With PBEsol on HSE06 geometries, we obtain for the (V_O + V_Si) complex in alpha-quartz SiO2 [P3_221, no. 154] (charge +1, spin 1/2, about C1 symmetry, nucleus: O with 1 O at 1.32 Å and 1 Si at 1.90 Å, part of the defect and with the most spin) (remark: this charge is never the stable one) a ¹⁷O isotropic hyperfine coupling constant of -26.2 MHz, an anisotropic ¹⁷O hyperfine coupling constant b (A∥ = a + 2b) of -77.6 MHz, a ¹⁷O C_Q of -13.6 MHz and a spin-up minus spin-down electron count in the atom's Voronoi cell of 0.446 electrons.
Calculations on the (Si_Hf + V_O) complex in m-HfO2 (charge -1, spin 1/2, on the O site with 3 Hf at a mean 2.08 Å, about C1 symmetry, nucleus: O with 3 Hf at 2.06 to 2.11 Å, 2.83 Å from the atom with the most spin) with HSE06 yield a ¹⁷O isotropic hyperfine coupling constant of -37.0 MHz, an anisotropic ¹⁷O hyperfine coupling constant b (A∥ = a + 2b) of -3.94 MHz, a ¹⁷O C_Q of 1.15 MHz, an EFG asymmetry parameter η of 0.36, a spin-up minus spin-down electron count in the atom's Voronoi cell of 0.044 electrons and a site-projected net spin of s character (PAW sphere) of 0.004 electrons.
With r2SCAN on HSE06 geometries, we obtain for P on Al's site in alpha-Al2O3 [R-3c] (charge +1, spin 1/2, about C3 symmetry, nucleus: O with 4 Al at 1.85 to 2.00 Å, 4.15 Å from the atom with the most spin, mean of 3 alike) (remark: this charge is never the stable one; in a test radical the isotropic part was over 25% off the all-electron value) a ¹⁷O isotropic hyperfine coupling constant of -4.31 MHz and an anisotropic ¹⁷O hyperfine coupling constant b (A∥ = a + 2b) of -0.60 MHz.